Calculated properties

| Compound | Space group | Theory | Remark | Formation energy per atom [eV atom⁻¹] |
|---|---|---|---|---|
| Mg4SSeTe2 | P4mm | MACE-MPA-0 (machine-learned potential) | - | -1.03 |
| PdPtGe2 | Pmc21 | WC | doubtful: it includes the strain energy of another functional's geometry | -0.51 |